DFT results

1. trigonal GeO4Si (P321): DFT-LDA harmonic mean of the directional hole effective masses 2.034 mₑ
2. monoclinic AlAs4GaY2 (Cm): GGA-PBEsol harmonic mean of the directional hole effective masses 1.286 mₑ
3. monoclinic MgO2Zn (Cm), uniaxial strain ∥ [010]: +4.5%: GGA-PBE harmonic mean of the directional hole effective masses 1.101 mₑ, E(ε) − E(0) 8.210 meV atom⁻¹, tension-positive uniaxial stress 4.687 GPa
4. monoclinic HfPtS4 (P2/m), -3.6% (100) biaxial strain: DFT-LDA harmonic mean of the directional hole effective masses 0.568 mₑ
5. orthorhombic HfO6Sn2Zr (Pmm2), lattice fixed to that of Ge2ZrHfO6: GGA-PBEsol (remark: doubtful) harmonic mean of the directional hole effective masses 0.465 mₑ
6. In7P6As (R3m), +0.8% biaxial strain in the (0001) plane: GGA-PBEsol (remark: doubtful: the gap is so narrow that the bands may be inverted) harmonic mean of the directional hole effective masses 0.087 mₑ
7. 6H-SZn, -1.5% (0001) biaxial strain: PBE+D3(BJ)+U harmonic mean of the directional hole effective masses 0.464 mₑ [lab value: unstrained SZn (phase not stated): hole mass = 0.58 m_e (300 K, zincblende and wurtzite not distinguished)]
8. Zn5SSe4 (R3m): WC harmonic mean of the directional hole effective masses 0.267 mₑ
9. rhombohedral GaMgO4Sc (R3m), uniaxial strain ∥ [0001]: +4.5%: optB86b-vdW harmonic mean of the directional hole effective masses 2.696 mₑ, E(ε) − E(0) 11.78 meV atom⁻¹, tension-positive uniaxial stress 7.653 GPa
10. Fe2GeS2Se (Pc), -2.4% uniaxial strain along [001], other dimensions held: AM05 (remark: doubtful) harmonic mean of the directional hole effective masses 0.532 mₑ
11. monoclinic H4KN2Rb (Pm), uniaxial strain ∥ [100]: -0.75%: r²SCAN (remark: doubtful) harmonic mean of the directional hole effective masses 1.770 mₑ
12. monoclinic BLiO2 (P21/c), -1.5% (001) biaxial strain: GGA-PBEsol (remark: doubtful) harmonic mean of the directional hole effective masses 2.006 mₑ
13. triclinic AuLiS2 (P1): GGA-PBE (remark: doubtful) harmonic mean of the directional hole effective masses 1.440 mₑ
14. tetragonal ClLuO (P4/nmm): GGA-PBE (remark: doubtful) harmonic mean of the directional hole effective masses 1.108 mₑ
15. hexagonal Al2GaN3 (P63mc), sheared by +5.4% between the [1-100] and [0001] axes: GGA-PBE harmonic mean of the directional hole effective masses 0.690 mₑ, E(ε) − E(0) 10.12 meV atom⁻¹, τ 5.431 GPa
16. cubic perovskite BaO3Ti, -1.5% (110) biaxial strain: GGA-PBEsol harmonic mean of the directional hole effective masses 1.109 mₑ, E(ε) − E(0) 7.268 meV atom⁻¹, average in-plane stress (tensile positive) -6.159 GPa